Calculated properties

1. CuNi2AuN (P4/mmm): DFT-PBEsol phonon-limited resistivity at 300 K 41 μΩ cm